Computed values

formula; space group; system; theory; remark; ionization energy [eV]; measured
Sn2TeSe; P21/c, monoclinic; (010)-oriented surface; r2SCAN+rVV10; -; 4.50; -
La2Si2N4S; P21; (001) surface; DFT (PBEsol); -; 6.11; -
Ir2ZnSe4; Fd-3m, cubic; (111)-oriented surface; r2SCAN+rVV10; -; 4.86; -
SnAlF5; P2/c, monoclinic; (010)-oriented surface; r2SCAN meta-GGA; -; 6.46; -
2H-WTe2; P63/mmc; (0001) surface; r2SCAN+rVV10; -; 4.84; -
GeTe; R-3m, rhombohedral; (0001)-oriented surface; r2SCAN+rVV10; -; 4.21; -
SnZrTe3; R-3, rhombohedral; (0001)-oriented surface; r2SCAN meta-GGA; -; 4.49; -
AlLiS2; P-4m2, tetragonal; (001)-oriented surface; r2SCAN meta-GGA; -; 4.24; -
orthorhombic AlGdO3; -; (121)-oriented surface; r2SCAN meta-GGA; -; 6.63; -
BiTlS2; R-3m, rhombohedral; (0001)-oriented surface; r2SCAN+rVV10; -; 4.38; -
α-SrCN2; Pnma, orthorhombic; (100)-oriented surface; r2SCAN meta-GGA; -; 4.85; -
WPdAg2S4; P-42m, tetragonal; (100)-oriented surface; r2SCAN meta-GGA; -; 3.91; -
CoBO3; P-31c; (10-12) surface, no spin; r2SCAN meta-GGA; -; 7.09; -
Al3Ga2O8; C2/m, monoclinic; (111)-oriented surface; r2SCAN meta-GGA; -; 7.13; -
CeBa2S4; Pbam, orthorhombic; (111)-oriented surface; r2SCAN+rVV10; -; 4.88; -
perovskite CrHoO3; -; (121)-oriented surface; r2SCAN+U; 4f levels left out; 5.36; -
MgZn2O3; R3m; (11-20) surface; r2SCAN meta-GGA; -; 5.82; -
TaLu3O7; C2221, orthorhombic; (011)-oriented surface; r2SCAN meta-GGA; -; 6.32; -
ZnO; F-43m; (110) surface; r2SCAN meta-GGA; -; 6.08; ZnO (P63mc): ionisation energy 7.92 eV
HgLi2Te2; Fdd2, orthorhombic; (010)-oriented surface; r2SCAN+rVV10; -; 5.76; -
La3In5O12; Ia-3d; (110) surface; r2SCAN meta-GGA; -; 5.81; -
Ba6N2Se3; R-3c, rhombohedral; (11-20)-oriented surface; r2SCAN meta-GGA; -; 3.58; -
CaB2O4-I; -; (001)-oriented surface; r2SCAN meta-GGA; -; 6.49; -
Ac2BeO4; P21/c; (101) surface; r2SCAN meta-GGA; -; 4.99; -